Computed values

When Hf1 Se1 (space group No. 129) is calculated with r2SCAN meta-GGA, the incompressibility is 57 GPa.
We ran HSE06 hybrid DFT on Cd1 Cu2 S3 Se1 Si1 (space group No. 8) and found that its calculated bandgap energy is 2.14 eV.
We ran r2SCAN meta-GGA on CeCoAl4 (space group Pmma) (remark: the magnetic order is undecided) and found that its maximum atomic magnetic moment μ_max is 0.91 μB, its saturation magnetisation μ_0M_s is 0.12 T and its magnitude of the spin polarisation of the Fermi-level density of states is 72 %.
When CeThCN (space group P4/mmm) is calculated with r2SCAN meta-GGA (remark: the magnetic order is undecided), the maximum atomic magnetic moment μ_max is 0.58 μB, the saturation magnetisation μ_0M_s is 0.00 T, the magnitude of the spin polarisation of the Fermi-level density of states is 0.00 % and the lowest energy among non-FM spin configurations, referenced to FM is -3 meV per magnetic atom.
When Cu1 Mo17 N36 (space group No. 160) is calculated with r2SCAN meta-GGA, the shear modulus is 189 GPa and the Young's modulus is 476 GPa.
When Gd5N (space group R-3m) is calculated with r2SCAN+rVV10, the incompressibility is 47 GPa.
When ZrNi2Si3 (space group I4/mmm) is calculated with DFT (PBEsol), the magnetic moment per atom is 0.00 μ_B/atom.
We ran r2SCAN0 on Ca16 Ge1 O48 Zr15 (space group No. 2) and found that its magnetic moment per atom is 0.00 μ_B/atom.